Calculated properties

| compound | space group | method | remark | result | lab value |
|---|---|---|---|---|---|
| wurtzite cadmium selenide | - | DFT-PBE | - | highest zone-centre mode frequency (LO/TO splitting included) 190 cm^-1 | zone-centre LO phonon 213.9 cm⁻¹ (wurtzite, E1, Raman) |
| KPb2Cl5 | P21/c | PBE0 | it relaxed far from the starting structure | highest zone-centre mode frequency (LO/TO splitting included) 228 cm^-1 | - |
| Na2IrO3 | C2/m | revTPSS | the same as without the splitting, since it is a metal in revTPSS | highest zone-centre mode frequency (LO/TO splitting included) 545 cm^-1 | - |
| rock-salt potassium bromide | - | DFT-PBE | - | highest zone-centre mode frequency (LO/TO splitting included) 151 cm^-1; ν_LO(Γ) 151 cm^-1 | zone-centre LO phonon 21 meV |
| scheelite strontium tungstate | - | revPBE | - | highest zone-centre mode frequency (LO/TO splitting included) 893 cm^-1 | - |
| tetragonal barium molybdate | - | r2SCANh | - | highest zone-centre mode frequency (LO/TO splitting included) 930 cm^-1 | - |
| tetragonal sodium thiophosphate | P4̄2₁c | PBEsol, harmonic, on the crystal relaxed again in that | - | highest zone-centre mode frequency (LO/TO splitting included) 551 cm^-1 | - |
| 413 MAX phase AlTi₄N₃ | - | rVV10 | the same as without the splitting, since it is a metal in rVV10 | highest zone-centre mode frequency (LO/TO splitting included) 587 cm^-1 | - |
| brucite (magnesium dihydroxide) | - | DFT (LDA) | - | highest zone-centre mode frequency (LO/TO splitting included) 3677 cm^-1 | - |
| rock-salt strontium sulphide | Fm3̄m | DFT (r2SCAN) | - | highest zone-centre mode frequency (LO/TO splitting included) 289 cm^-1; ν_LO(Γ) 289 cm^-1 | zone-centre LO phonon 284 cm⁻¹ (NaCl type) |
| rock-salt lanthanum monosulfide | Fm3̄m | LAK | the same as without the splitting, since it is a metal in LAK | highest zone-centre mode frequency (LO/TO splitting included) 242 cm^-1 | - |
| o-terbium manganite | - | RPBE | - | highest zone-centre mode frequency (LO/TO splitting included) 638 cm^-1 | - |